Simulation summary

With r²SCAN, we obtain for the 11 O atoms (those within 4 Å of the defect) at an O vacancy holding one H (charge +1; as H on metal; the missing O was bonded to 1 In and 3 Zn; nearest metals Zn at 1.9 Å, In at 1.9 Å, Zn at 2.0 Å, Zn at 3.1 Å and Zn at 3.2 Å) in amorphous InGaZnO4 of low density (4.75 g/cm³) (remark: not checked against measurements; a learned potential made the glass; without the cell's charged background, about 0.2 eV higher per unit of positive charge) an average initial-state O 1s BE shift vs. the same atoms in the defect-free cell of 0.03 eV.